Computed values

PBEsol predicts that NiPdIr2Si4 (Pm) has an average distance d_avg from Si to the 8 nearest atoms of 2.518 Å. PBEsol predicts that CoNi4Al2Si3 (Amm2) has an average distance d_avg from Si to the 8 nearest atoms of 2.415 Å.